Calculated properties

| Compound | Symmetry | Theory | Remark | Result |
|---|---|---|---|---|
| Bi2Ag2O2SeS | P4mm, no. 99 | HSE06+SOC | - | thermoelectric power of the undoped crystal parallel to the a axis at 600 K -288 uV/K; thermoelectric power of the undoped crystal parallel to the a axis at 900 K -235 uV/K; undoped thermopower at 600 K with ∇T along c -385 uV/K; undoped thermopower at 900 K with ∇T along c -276 uV/K |
| GaAgSeS | I2_12_12_1, no. 24 | r2SCAN+SOC | The undoped crystal's own electrons and holes change the coefficient by 10 μV/K or more up to 10¹⁸ per cm³ at 900 K, and the second set's often at heavier doping and lower temperature too. Those values hang on the gap, and on giving electrons and holes the same relaxation time. r2SCAN usually makes a gap too narrow. HSE06 gives these bands a gap of 1.83 eV | Seebeck coefficient α at 900 K without doping -561 uV/K |